a-InGaZnO (In:Ga:Zn = 4:1:1), Zn atom (neighbours O at 1.83, 1.96 and 2.04 Å; nearest metal Ga at 2.67 Å; 1.85 Å from the defect) at an O vacancy (charge +1; the missing O was bonded to 2 In, 1 Ga and 1 Zn; nearest metals Zn at 1.9 Å, Ga at 2.0 Å, In at 2.5 Å, In at 2.7 Å and Ga at 3.2 Å) / HSE06 on r2SCAN geometries (remark: not checked against measurements; a learned potential made the glass; the structure isn't a minimum in HSE06; the isotropic part lacks core polarization; this form is never the stable one in HSE06) / A_iso(⁶⁷Zn): 111 MHz / smallest-magnitude principal value of the ⁶⁷Zn hyperfine tensor: 97.0 MHz / intermediate-magnitude principal value of the ⁶⁷Zn hyperfine tensor: 104 MHz / principal ⁶⁷Zn HFCC (largest in magnitude): 131 MHz
amorphous InZnO_x (In/Zn = 1/3), Zn atom (neighbours O at 1.93, 1.94 and 2.00 Å; H at 1.61 Å; nearest metal Zn at 2.51 Å; 1.61 Å from the defect) at an O vacancy holding one H (charge 0; as H on metal; the missing O was bonded to 1 In and 3 Zn; nearest metals Zn at 1.6 Å, In at 2.1 Å, Zn at 2.1 Å, Zn at 2.1 Å and Zn at 3.1 Å) / LAK on r2SCAN geometries (remark: not checked against measurements; a learned potential made the glass; it may ionize in a larger cell; the isotropic part lacks core polarization; this form is never the stable one in HSE06) / A_iso(⁶⁷Zn): 19.5 MHz / smallest-magnitude principal value of the ⁶⁷Zn hyperfine tensor: 16.0 MHz / intermediate-magnitude principal value of the ⁶⁷Zn hyperfine tensor: 18.2 MHz / principal ⁶⁷Zn HFCC (largest in magnitude): 24.4 MHz
amorphous In-Ga-Zn oxide (In:Ga:Zn = 1:4:1), Zn atom (neighbours O at 1.92, 1.95 and 2.03 Å; nearest metal Ga at 2.56 Å; 2.07 Å from the defect) at an O vacancy with one H 3.7 Å away (charge 0; as H on metal; the missing O was bonded to 3 Ga; the metals nearest to the vacant site are Ga at 1.5 Å, Zn at 2.1 Å, Ga at 2.6 Å, Ga at 3.1 Å and In at 4.0 Å) / LAK on r2SCAN geometries (remark: not checked against measurements; a learned potential made the glass; the isotropic part lacks core polarization; this form is never the stable one in HSE06) / A_iso(⁶⁷Zn): 250 MHz / smallest-magnitude principal value of the ⁶⁷Zn hyperfine tensor: 233 MHz / intermediate-magnitude principal value of the ⁶⁷Zn hyperfine tensor: 239 MHz / principal ⁶⁷Zn HFCC (largest in magnitude): 277 MHz